Computed values

crystal	space group	system	functional	WF [eV]
(110) CsCl-type LiHg surface	Pm$\bar{3}$m, No. 221	11.5 Å thin film	GGA-PBEsol	3.76